Simulation summary

[r²SCAN+rVV10] GaSb2Te (P4/mmm, no. 123), (110) slab: surface energy per unit area = 0.41 J m⁻²